Simulation summary

Task: estimate the r2SCAN result for a (11-20)-oriented trigonal Be2BiI surface in P3m1 (10.3 Å thick film) (remark: doubtful: the cells may differ in a second way, such as a distortion that only some of them made, so their differences needn't come from the stated change).
Answer: ionization potential 4.79 eV

Task: estimate the vdW-DF-cx result for bunsenite (NiO) (remark: not the ground state).
Answer: density of states within about 0.2 eV of the Fermi level 0.808 states/eV per atom, mean Fermi velocity 3.175 10⁵ m/s, spin polarisation near the Fermi level -12.48 % and largest spin moment on one atom 1.248 μB
As measured, it has an ordered moment of 1.77 μB (for Ni).

Task: estimate the LDA result for a (001)-oriented monoclinic AgCu6 surface in C2/m (11.5 Å thick film).
Answer: density of states within about 0.2 eV of the Fermi level 0.267 states/eV per atom

Q: What does PBE give for the (100) surface of β-Sn in I41/amd (11.9 Å film)?
A: The density of states within about 0.2 eV of the Fermi level is 0.505 states/eV per atom.